Computed values

Calculations on a neutral C vacancy (Vac<sub>C</sub>) in V<sub>2</sub>CS<sub>2</sub> (space group P-3m1) (35-atom simulation cell) with HISS yield a DOS near E<sub>F</sub> (about ±0.4 eV) of 0.280 states/eV per atom.

With r2SCAN+SOC, we obtain for a neutral Se vacancy (V<sub>Se</sub>) (site 1 of 3) in NbW<sub>2</sub>S<sub>3</sub>Se<sub>3</sub> (space group P3m1) (36-atom supercell, elemental reference states) (remark: doubtful: it includes the strain energy of another functional's geometry) a defect formation enthalpy ΔH<sub>f</sub> of 1.9 eV.

With rev-vdW-DF2, we obtain for an atomically thin sheet of TiCr<sub>3</sub>Te<sub>8</sub> (space group R-3m) (1 layer thick) a magnetization M of 0.6 μB per atom.

Calculations on Ir2Rh2Zn2AlIn (space group P-42m) with HSE06 hybrid DFT yield a V/N of 14 Å³ per atom.

With r2SCAN meta-GGA, we obtain for a neutral Ba vacancy (V<sub>Ba</sub>) in Ba<sub>2</sub>TiRuO<sub>6</sub> (space group I4/mmm) (30-atom simulation cell) a mean outward NN displacement Δr around the defect of 0.022 Å and a largest host-atom relaxation distance of 0.156 Å.

With DFT-LDA, we obtain for the FeCoPd<sub>2</sub>(100) surface (space group I4/mmm) (slab thickness = 7.5 Å) (remark: doubtful: it includes the strain energy of another functional's geometry) a surface energy per unit area of 2.5 J/m2.

Calculations on neutral antisite Ti on the Al sublattice (Ti<sub>Al</sub>) (next to 2 Co and 6 Ni) in TiCoNi<sub>4</sub>Al<sub>4</sub> (space group P1) (30-atom simulation cell) with DFT (PBEsol) yield a DOS near E<sub>F</sub> (about ±0.4 eV) of 0.570 states/eV per atom.

With HSE06 hybrid DFT, we obtain for Bi<sub>3</sub>SbTe<sub>6</sub> (space group P2<sub>1</sub>/m) a CBM effective mass of 0.16 m_e.